the reaction Ru(C6H6)* → Ru(cyclo[CCHCHCHCHCH])* + H* on Ru(10-11) was studied in r2SCAN+rVV10//rev-vdW-DF2 (remark: this method puts whole depositions too far uphill), where its energy of reaction with all species adsorbed separately equals -0.38 eV.
O_i in low-density a-InGaZnO<sub>4</sub> (ρ = 4.75 g/cm³) (averaged over sites, E<sub>F</sub> = CBM, ½O<sub>2</sub> reference) was studied in HISS (remark: a learned potential made the glass; not checked against measurements, and a related check on crystals missed), where its formation energy of the defect in the 0 charge state equals 0.79 eV and its formation energy of the defect in the -2 charge state equals -2.05 eV.